According to RPBE//rev-vdW-DF2, rhombohedral scandium(III) chloride (R-3, rhombohedral) (remark: has imaginary modes; on a k-mesh that can miss the band edges) has a calculated band gap of 3.75 eV.

At the r2SCAN+rVV10 level, RP Ca2ZrO4 (Pbca phase, (001) film at a biaxial misfit strain of +2%) (remark: not checked against measurements) shows a calculated band gap of 4.28 eV.

According to HSE06 on r2SCAN+rVV10 geometries, gallium-doped ZrO2 in the polar Pca2_1 phase, Ga on 6.25% of cation sites with compensating V_O on 1.56% of O sites ((111) thin film under +1% biaxial strain, one quasirandom Zr30Ga2O63 supercell) (remark: not checked against measurements) has a calculated band gap (counting any defect levels) of 5.10 eV.

At the HSE06 on r2SCAN+rVV10 geometries level, wurtzite-structure GaN with 16.7% of its cation sites occupied by Sc ((0001) film, +2% biaxial strain, one Ga40Sc8N48 SQS, lowest-barrier unconstrained switching path found, 48 f.u.) shows a calculated band gap (at the transition state) of 3.05 eV.

At the HSE06 on r2SCAN+rVV10 geometries level, P21/c HfO2 with 12.5% of the cations replaced by Y, charge-balanced by O vacancies at 3.12% site concentration (in-plane lattice fixed to the polar phase's (111) plane at +2% biaxial strain, most stable orientation of this phase, one Hf28Y4O62 special quasirandom structure) (remark: not checked against measurements) shows a calculated band gap (counting any defect levels) of 5.31 eV.

At the HSE06 on r2SCAN+rVV10 geometries level, zb-AlN:B with B on 6.25% of cation sites (fully relaxed, single Al45B3N48 SQS) (remark: this method missed its lab check) shows a calculated band gap (counting any defect levels) of 4.47 eV.

At the HSE06 on r2SCAN+rVV10 geometries level, barium-doped HfO2 in the polar Pca2_1 phase, Ba on 3.12% of cation sites with compensating V_O on 1.56% of O sites ((001) thin film under -3% biaxial strain, one quasirandom Hf31BaO63 supercell) (remark: not checked against measurements) shows a calculated band gap (counting any defect levels) of 5.69 eV.

At the HSE06 on r2SCAN+rVV10 geometries level, the head-to-tail 90° domain wall on (011) in polar orthorhombic (Pca21) HfO2 (a twin that exchanges b and c, by the operation (a,c,-b)) (remark: not checked against measurements) shows a calculated band gap (of a single domain, on the supercell's k-mesh) of 6.10 eV, a calculated band gap (with the walls, on the supercell's k-mesh) of 5.62 eV, a valence band edge relative to a single domain's of 0.08 eV, a conduction band edge relative to a single domain's of -0.40 eV and a size of the potential step across the wall of 0.41 eV.

According to HSE06 on r2SCAN+rVV10 geometries, polar Pca2₁ Hf0.5Zr0.5O2 with cation-site fractions of 12.5% Y and 12.5% Nb (zero stress, single Hf12Zr12Y4Nb4O64 SQS, homogeneous polarization switching via Pbcm, O ions crossing the cation planes) has a calculated band gap (at the transition state) of 4.56 eV.

At the r2SCAN+rVV10 level, polar Hf0.5Zr0.5O2 with Pca2_1 symmetry in bulk form (ordered alloy, at +2% biaxial strain in its (001) plane) (remark: not checked against measurements) shows a calculated band gap of 4.55 eV.

At the r2SCAN+rVV10 level, P21/c ZrO2 with 6.25% of the cations replaced by Sc, charge-balanced by O vacancies at 1.56% site concentration (in-plane lattice fixed to the polar phase's (111) plane at 0% biaxial strain, most stable orientation of this phase, one Zr30Sc2O63 special quasirandom structure) (remark: not checked against measurements; the monoclinic phase is strongly distorted) shows a calculated band gap (counting any defect levels) of 4.08 eV.

At the r2SCAN+rVV10 level, antipolar orthorhombic (Pbca) Hf0.5Zr0.5O2 with Ti on 6.25% of the cation sites (clamped to the polar phase's (001) plane at +3% biaxial strain, in its own lowest orientation, one quasi-random Hf15Zr15Ti2O64 cell) (remark: not checked against measurements) shows a calculated band gap (counting any defect levels) of 3.27 eV.